Simulation summary

* HfMo2Si2C5 (P3m1): vdW-DF3-opt2 enthalpy of formation 0.12 eV per atom